| crystal | space group | system | method | remark | result |
|---|---|---|---|---|---|
| gas-phase reaction InF3(PMe3) → InF3 + PMe3 | - | - | a collision-limit estimate on ωB97M(2)//PBE0-D3(BJ) | not checked against measurements | log₁₀ of the upper-bound high-pressure-limit rate coefficient in s⁻¹ at 200 °C 0.0; log₁₀ of the upper-bound high-pressure-limit rate coefficient in s⁻¹ at 300 °C 3.0; log₁₀ of the upper-bound high-pressure-limit rate coefficient in s⁻¹ at 400 °C 5.1 |
| Zn and Ti co-doped wurtzite AlN (25% and 25% of cation sites, respectively) | - | stress-free, one quasi-random Al24Zn12Ti12N48 cell, uniform polarization reversal through the layered hexagonal structure | LDA | not checked against measurements | energy barrier for polarization reversal 82.5 meV per formula unit; energy of the polarization-reversed state with respect to the starting state, for a fixed dopant arrangement 5.4 meV per formula unit; P$_s$ = ΔP/2 along the c axis 125.8 μC/cm² |
| w-Al$_{0.67}$Sc$_{0.33}$N:Ga with Ga at 8.33% of cation sites | - | (0001) film at -1% biaxial strain, one quasi-random Al28Sc16Ga4N48 cell, single domain | r²SCAN+rVV10 | not checked against measurements | elastic constant C$_{11}$ 318 GPa; elastic constant C$_{12}$ 158 GPa; elastic constant C$_{13}$ 135 GPa; elastic constant C$_{33}$ 238 GPa; elastic constant C$_{44}$ 92 GPa |
| C vacancy near the interface of SiO$_2$ on the (0001) and (000-1) faces of 4H-SiC | - | 3.8 Å into the 4H-SiC from interface 1, the Si face, (0001), of 4H-SiC against SiO2, at a site bonded to 4 Si, Fermi level at the VBM of 4H-SiC, against graphite | HSE | one site in one model; not checked against measurements | formation energy for a defect charge of +2 1.78 eV; formation energy for a defect charge of +1 3.17 eV; formation energy for a defect charge of 0 4.76 eV; formation energy for a defect charge of -1 7.34 eV; formation energy for a defect charge of -2 9.97 eV |
| bare Cu(111) surface | - | surface Cu atom (bonded to 9 Cu, and to O of the adsorbate; 0.1 Å above the adsorbate-free surface's top heavy atom) beside intact adsorbed H2O, coverage 1.14 per nm² | r²SCAN on r²SCAN+rVV10 geometries | - | Bader charge on Cu in the ground state 0.14 e; net Bader charge of the core-ionized copper atom, core-hole charge included 0.64 e |
| regular Si-N bond near the interface of Si3N4 on the polar faces of GaN | - | 1.1 Å into the amorphous Si3N4 from interface 2, the N face, (000-1), of GaN against Si3N4, total charge 0, reaction: Si-N + HF → Si-F + H-N | r²SCAN + harmonic transition-state theory | one path at one site in one model; the bonds that change differ from those named; may include a change elsewhere in the stack; only H's modes are counted, with one too many at the saddle; no tunnelling; not checked against measurements | hydrogen-to-deuterium isotope effect on the forward reaction rate at 125 °C 0.7; hydrogen-to-deuterium isotope effect on the forward reaction rate at 400 °C 0.8; kinetic isotope effect on the reverse rate constant, k$_H$/k$_D$, at 125 °C 1.0; kinetic isotope effect on the reverse rate constant, k$_H$/k$_D$, at 400 °C 1.0 |
| body-centered cubic Mo$_{0.5}$Ta$_{0.5}$ random alloy midway through 1/2[1$\bar{1}$1] slip on the (110) plane | - | without segregation | RPBE on r²SCAN geometries | not checked against measurements | generalized stacking-fault energy γ$_{GSF}$ 1187 mJ/m² |
| amorphous InGaZnO$_4$ | - | Ga atom (bonded to 4 O; 3.87 Å from the defect) at interstitial H (charge -1; as a hydroxyl; nearest metals Zn at 2.2 Å, Zn at 2.3 Å, Ga at 2.4 Å, In at 2.7 Å and In at 3.0 Å) | r²SCAN | such values missed their lab check; a learned potential made the glass; it may ionize in a larger cell; metals trap two of the electrons, and in HSE06 such forms are almost never as stable as charge +1; includes a lasting rearrangement of the glass | ⁷¹Ga quadrupolar coupling constant C_Q 14.1 MHz; EFG tensor asymmetry 0.75 |
| pristine Co(0001) | - | reaction Hacac → acac* + H* (by O-H scission; Hacac = acetylacetone (enol)), 0.84 nm² cell, gas at 10 Pa | transition-state theory on optB88-vdW//r²SCAN+rVV10 | r2SCAN+rVV10 missed its lab check on sticking probabilities; assumes that the H is carried off; with estimated vibrations | base-10 logarithm of the per-site net rate in s⁻¹ at 150 °C, assuming no competing reactions 3.7; base-10 logarithm of the per-site net rate in s⁻¹ at 250 °C, assuming no competing reactions 2.7; base-10 logarithm of the per-site net rate in s⁻¹ at 350 °C, assuming no competing reactions 2.1; base-10 logarithm of the per-site net rate in s⁻¹ at 450 °C, assuming no competing reactions 1.6 |
| ferroelectric lithium metatantalate | - | F in an interstitial position (F$_{i}$) | r²SCAN | - | QTAIM charge of the F atom with the defect in the -1 charge state -0.79 e |
| m-hafnium dioxide | - | Al atom occupying a Hf lattice site (AlHf), charge +1, no free-carrier scattering, 1e20 defects/cm³ | PBEsol (partly with r²SCAN force constants) + T-matrix and Boltzmann transport | the same calculation in r2SCAN missed its lab check on dopants that give free carriers; the host's anharmonic force constants fit less well than usual; rough, as a distortion around the defect is nearly unstable | average defect scattering rate of 1.5 THz phonons from mass contrast alone 0.76 ns⁻¹; average defect scattering rate of 2 THz phonons from mass contrast alone 2.3 ns⁻¹; average defect scattering rate of 3 THz phonons from mass contrast alone 12 ns⁻¹; average defect scattering rate of 4 THz phonons from mass contrast alone 38 ns⁻¹; average defect scattering rate of 6 THz phonons from mass contrast alone 51 ns⁻¹; average defect scattering rate of 8 THz phonons from mass contrast alone 19 ns⁻¹ |
| amorphous Al$_2$O$_3$ film surface with an areal OH density of 7.2/nm² | - | reaction O-H* + MoO2Br2 → O-MoO2Br* + HBr at a full inhibitor layer of bis(dimethylamino)dimethylsilane (bound by SiMe2(NMe2)2 + H* → SiC4H12N* + C2H7N; 1.8 per nm²), 1.11 nm² cell, gas at 10 Pa | transition-state theory on rev-vdW-DF2//r²SCAN+rVV10 | not checked against measurements; an unconfirmed saddle; one patch of a glass that a learned potential made; the slab has a lower form; with estimated vibrations | base-10 logarithm of the per-site net rate in s⁻¹ at 250 °C, assuming no competing reactions 0.7; base-10 logarithm of the per-site net rate in s⁻¹ at 400 °C, assuming no competing reactions 0.4; base-10 logarithm of the per-site net rate in s⁻¹ at 550 °C, assuming no competing reactions 0.3 |
| reaction MoCp(CO)2(NO)* → MoCp(CO)(NO)* + CO* on Mo(110) precovered with 1.7 (Cp) per nm² | - | 1.75 nm² cell | harmonic transition-state theory on RPBE//rev-vdW-DF2 | an adsorbed state may be short-lived; it may split as it lands; may be too fast, as any rise to the separated fragments isn't counted | log10 of the forward rate coefficient in s⁻¹ at 200 °C 9.5; log10 of the forward rate coefficient in s⁻¹ at 300 °C 10.1; log10 of the forward rate coefficient in s⁻¹ at 400 °C 10.6 |
| Zn and Ti co-doped wurtzite AlN (8.33% and 8.33% of cation sites, respectively) | - | stress-free, one quasi-random Al40Zn4Ti4N48 cell, single domain | r²SCAN | not checked against measurements | stress-form piezoelectric constant (e33) 1.67 C/m2; stress-form piezoelectric constant (e31) -0.56 C/m2; stress-form piezoelectric constant (e15) -0.25 C/m2; e$_{31}$,eff of a substrate-clamped thin film -1.14 C/m2 |
| amorphous SiO2 with 4.1 OH per nm² | - | band of the Si-O stretch of OH bonded to Si (mixed with the motion of the slab's own bonds; the lower in wavenumber of 2 such; 2 modes per cell) at the reacting site after the step O-H* + O-HfCl3* → (O)2HfCl2* + HCl (earlier: HfCl4 binds at O-H and loses Cl as HCl), 1.5 nm² cell | r²SCAN+rVV10 | such values missed their lab check in r2SCAN+rVV10; one small patch, and a learned potential made the glass; the product may have lower forms | intensity-weighted band center in the harmonic approximation 961 1/cm; harmonic frequency with H replaced by D 939 1/cm |
| aqueous Si(OH)$_3$-OGe(OH)$_3$ + H$_3$PO$_4$ reaction (Si–O cleavage, SiGe oxide cluster model) | - | 3 further explicit waters, etchant at 1 mol/L, associative path | r²SCAN-D4/SMD//B3LYP-D4 | this method missed its lab check; the change with temperature is unreliable | log10 of the reaction rate per bond in 1/s from the Eyring equation at 80 °C with 1 M etchant 3.0; log10 of the reaction rate per bond in 1/s from the Eyring equation at 160 °C with 1 M etchant 2.5 |
| aluminium nitride | P6$_3$mc, #186 | wurtzite structure, in compression along [2-1-10], other stresses relaxed | r²SCAN | past the first instability in r2SCAN | true compressive stress at 28% compression 254.9 GPa; true compressive stress at 29% compression 262.6 GPa; true compressive stress at 29.5% compression 255.6 GPa; true compressive stress at 30% compression 242.1 GPa |
| monoclinic ZrO2 | P21/c | vacancy of O next to a vacancy of Zr, in its lowest form at each charge | DD-r²SCAN | the supercell may bias an open shell's anisotropy; not checked against measurements | gradient of formation energy against tensile biaxial strain, (001) plane, charge -3, p-type limit (E$_F$ at VBM) -146 meV/%; formation energy strain slope, uniaxial tension ∥ [100], q = -3, E$_F$ − E$_{VBM}$ = 0 -171 meV/% |
| gas-phase dissociative ionization e⁻ + HfMeF → HfF + CH3⁺ + 2 e⁻ | - | - | PBE0-D3(BJ)//ωB97X-D3(BJ) | not checked against measurements; the spin-orbit correction may lower a closed shell slightly too much | 0 K thermochemical limit for the reaction 12.88 eV |
| YAu2Si2 | I4/mmm | r2SCAN structure | LAK + Boltzmann transport with a constant mean free path | not checked against measurements | transverse orbital magnetoresistance Δρ/ρ at Bλ = 100 T nm (averaged over three axes) 0.77 %; transverse orbital magnetoresistance Δρ/ρ at Bλ = 1000 T nm (averaged over three axes) 23 %; longitudinal orbital MR ratio [ρ(B) − ρ(0)]/ρ(0) at Bℓ = 100 T nm, three-axis mean 0.62 %; longitudinal orbital MR ratio [ρ(B) − ρ(0)]/ρ(0) at Bℓ = 1000 T nm, three-axis mean 19 % |
| Ta | Im-3m | In on Ta's site | GGA-PBEsol | this method missed its lab check | ΔE$_f$ at a hydrostatic volume change ΔV/V$_0$ = -1.5% 55 meV; ΔE$_f$ at a hydrostatic volume change ΔV/V$_0$ = +1.5% -57 meV; E$_f$(ε) − E$_f$(0) for biaxial strain ε = -2% in the (110) plane 65 meV; E$_f$(ε) − E$_f$(0) for biaxial strain ε = +2% in the (110) plane -73 meV; strain-induced shift in formation energy, uniaxial stress along [100], ε = -1% 8 meV; strain-induced shift in formation energy, uniaxial stress along [100], ε = +1% -12 meV |
| gas-phase dissociative ionization e⁻ + Zr(OEt)4 → Zr(OEt)3 + OEt⁺ (rearranged) + 2 e⁻ | - | - | PBE0-D3(BJ)//ωB97X-D3(BJ) | not checked against measurements | 0 K thermochemical limit for the reaction 11.04 eV |
| elementary step SiF$_3$I* + * → SiF$_2$I* + F* on tetragonal MoSi$_2$(112) with Si termination | - | - | harmonic transition-state theory on r²SCAN+rVV10//rev-vdW-DF2 | the same calculation in rev-vdW-DF2 missed its lab check on barriers; only an estimate, as no saddle converged | log10 of the forward rate coefficient in s⁻¹ at 200 °C 4.4; log10 of the forward rate coefficient in s⁻¹ at 300 °C 5.7; log10 of the forward rate coefficient in s⁻¹ at 400 °C 6.7; lg(k$_{rev}$/s⁻¹) at 300 °C, site-normalised, unit coverages -4.4; log10 of the reaction probability per gas-surface collision at 300 °C -7.3 |
| polar orthorhombic Hf$_{0.5}$Zr$_{0.5}$O$_2$ (S.G. 29, Pca21), 6.25% O site vacancies, uncompensated | - | stress-free, one quasi-random Hf16Zr16O60 cell, single domain, axis 1 the long one and 3 along the polarization as counted from fluorite | HSE | not checked against measurements | stress-form piezoelectric constant (e33) -1.88 C/m2; stress-form piezoelectric constant (e31) -1.51 C/m2; stress-form piezoelectric constant (e32) -1.46 C/m2; stress-form piezoelectric constant (e15) -0.25 C/m2; stress-form piezoelectric constant (e24) 0.59 C/m2 |
| thermal ALD of CuAl2 on Al-terminated θ-CuAl2(001) from Cu(hfac)2, then Al(CH3)3 | - | doses: 10 Pa for 2 s then 100 Pa for 10 s, with 5 s purges, hfac: hexafluoroacetylacetonate | a mean-field microkinetic model on optB88-vdW//rev-vdW-DF2 (worse than guessing on published processes) | this model missed its lab check; the precursor already loosens a ligand as it lands; the model has no sink for the precursor's carbon, so any that stays limits growth; saturation is unsure, as dense layers rebuild the surface; no growth of CuAl2, with solid C favoured; that may be false, as this functional puts deposition too far uphill; the co-reactant alone keeps depositing its own metal | net areal density of Al atoms added per cycle at 400 °C 0.00 atoms/nm²; net areal density of Cu atoms added per cycle at 400 °C 0.00 atoms/nm² |
| hydrolytic scission of the Si–N linkage of Si(NH$_2$)$_3$-NHSiH$_3$, a molecular model of silicon nitride, facilitated by F⁻ in aqueous medium | - | 3 further explicit waters, etchant at 1 mol/L, associative path | LC-ωPBE-D3(BJ)/SMD//B3LYP-D4 | this method missed its lab check; the change with temperature is unreliable; ωB97M-V's Si-N barriers are far below those from measured etch rates | log10 of the reaction rate per bond in 1/s from the Eyring equation at 80 °C with 1 M etchant -1.1 |
| amorphous In-Ga-Zn oxide (In:Ga:Zn = 2:2:1) | - | Ga atom (bonded to 4 O; 2.95 Å from the defect) at interstitial H (charge -1; as a hydroxyl; nearest metals Zn at 2.5 Å, Ga at 2.5 Å, In at 2.8 Å, Zn at 2.8 Å and In at 3.0 Å) | LAK on r²SCAN geometries | such values missed their lab check; a learned potential made the glass; metals trap two of the electrons, and in HSE06 such forms are almost never as stable as charge +1 | ⁷¹Ga quadrupolar coupling constant C_Q -10.5 MHz |
| bare C54-TiSi2(001) versus amorphous SiO2 with 4.1 OH per nm² | - | initial uptake of tricarbonyl(trimethylenemethane)ruthenium after the inhibitor aniline (100 Pa; a full layer wherever it stays), precursor at 10 Pa | transition-state theory on r²SCAN+rVV10 (no better than guessing on published processes) | this method missed its lab check on sticking probabilities; first steps on ideal surfaces, not a film's selectivity; one patch of a glass that a learned potential made; the limits are for a further step that takes 1 s or no time; the reference surface relaxed to a lower form; the slab has a lower form; this approach missed its lab check on selectivity; uptake on TiSi2(001) is rough | lower limit of log10(uptake rate on TiSi$_2$(001) / uptake rate on SiO$_2$) at 250 °C -33.0; lower limit of log10(uptake rate on TiSi$_2$(001) / uptake rate on SiO$_2$) at 350 °C -27.7; upper limit of the common logarithm of the ratio of the uptake rate on the (001) surface of TiSi$_2$ to that on SiO$_2$ at 250 °C -31.5; upper limit of the common logarithm of the ratio of the uptake rate on the (001) surface of TiSi$_2$ to that on SiO$_2$ at 350 °C -24.5 |
| gaseous ZrMeF2 | - | name: difluoro(methyl)zirconium | ωB97M-V//ωB97X-D3(BJ) | - | energy change of the cation on relaxation from the neutral geometry -0.33 eV; change in anion energy upon geometry optimization from the neutral structure -0.06 eV |
| reaction 10/3 Al3Ti(s) + TiCl4(g) → 13/3 TiAl2(s) + 2/3 [AlCl3]2(g) | - | - | r²SCAN+rVV10//rev-vdW-DF2 | this method missed its lab check, putting depositions too far uphill | electronic energy of reaction -0.46 eV; ΔG at 200 °C with each gas at 1 bar -0.17 eV; ΔG at 300 °C with each gas at 1 bar -0.12 eV; ΔG at 400 °C with each gas at 1 bar -0.07 eV |
| one Rh atom adsorbed on clean p(2×2)-reconstructed Ge(100) with asymmetric dimers | - | including any reaction with the surface | HSE06+D3(BJ)//r²SCAN+rVV10 | the same calculation in r2SCAN+rVV10 missed its lab check; an atom lies within the surface; it reacts with the surface, and a lower structure may well be missing | adatom binding energy E$_b$, free-atom reference (positive = bound) 4.22 eV |
| zinc-blende indium arsenide | F$\bar{4}$3m | substitutional erbium on the indium site, neutral charge state | r²SCAN | the host's gap nearly or wholly closes in this functional | Er–As bond-stretching stiffness for each of the 4 As atoms closest to Er 6.0 eV/Å² |